At the GLLB-SC level, MgO (+0.8% biaxial strain in the (001) plane) shows an electron effective mass m* of 0.41 m_0.
According to GFN1-xTB (tight binding), B₃N₂P in Imm2 (+0.8% uniaxial strain along [100]) has an electron effective mass m* of 0.65 m_0.
According to WC, YInAlN3 in P3m1 (-2% biaxial strain in the (0001) plane) has an electron effective mass m* of 0.42 m_0.
According to DFT (LDA), ScCsRb₂F₆ in I4/m has an electron effective mass m* of 0.48 m_0.
According to DFT-PBE, ordered Sc₀.₅Al₀.₅N in Cm (-1% biaxial strain in the (010) plane) has an electron effective mass m* of 0.82 m_0.
According to DFT-PBE, ordered Ta₀.₅Nb₀.₅VO₅ in Amm2 (+3% biaxial strain in the (001) plane, other dimensions held) (remark: doubtful) has an electron effective mass m* of 1.31 m_0.
According to DFT-PBEsol, Ca2TiPbO6 in Fm-3m has an electron effective mass m* of 0.38 m_0.
At the PBE+D3(BJ) level, KLaSn2O6 in P4/mmm shows an electron effective mass m* of 0.23 m_0.
At the rev-vdW-DF2 level, RuO4 in C2/c (+0.75% biaxial strain in the (100) plane) shows an electron effective mass m* of 2.47 m_0.
At the AM05 level, TeSe₂ in P4₃2₁2 (+1% biaxial strain in the (110) plane) (remark: doubtful) shows an electron effective mass m* of 0.24 m_0.
At the mBJ level, Ga₂BiLaO₆ in P4/mmm (at 9 GPa) (remark: doubtful) shows an electron effective mass m* of 0.75 m_0.
According to DFT (LDA), ordered AlSe₀.₅S₀.₅ in Pmn2₁ (remark: doubtful) has an electron effective mass m* of 0.91 m_0.
According to DFT-PBEsol, ordered TlCl₀.₅I₀.₅ in Amm2 has an electron effective mass m* of 0.32 m_0.
According to DFT-PBE, InSc₂Ga₃N₆ in P3m1 has an electron effective mass m* of 0.27 m_0.
According to LDA (VWN), HfAl₂CaO₆ in P4/mmm has an electron effective mass m* of 0.55 m_0.
According to RPBE, AuBS₂ in I4̄2d has an electron effective mass m* of 0.22 m_0.
According to GLLB-SC, laurite (RuS₂) has an electron effective mass m* of 0.43 m_0.
At the rev-vdW-DF2 level, Sn₃ZnO₄ in P4mm shows an electron effective mass m* of 0.57 m_0.
According to DFT-PBEsol, ordered YIn₀.₅Ga₀.₅S₃ in P6̄m2 (remark: doubtful: the gap is so narrow that the bands may be inverted) has an electron effective mass m* of 0.16 m_0.
According to rev-vdW-DF2, PtSn₃Se₈ in C2/m (+1% biaxial strain in the (001) plane, other dimensions held) has an electron effective mass m* of 0.37 m_0.
According to rev-vdW-DF2, PbMgS2 in R3m (at 6 GPa) has an electron effective mass m* of 0.50 m_0.
According to DFT (r2SCAN), ordered K₀.₅Na₀.₅H₂N in Pm (at 4.5 GPa) has an electron effective mass m* of 0.42 m_0.
At the DFT-PBE level, Mg2HfSiO6 in R3 shows an electron effective mass m* of 0.54 m_0.
According to DFT-PBE, ZnSiN₂ in R3m has an electron effective mass m* of 0.20 m_0.